Calculated properties

copper zinc hafnium selenide Cu2ZnHfSe4 in I-4
functional: mBEEF
remark: doubtful
hole mass (harmonic mean over directions): 0.848 m_e